Calculated properties

formula  space group  functional  E_form [eV/atom]
CdHgMg4S6  No. 156  PET-OMat-S (machine-learned potential)  -1.07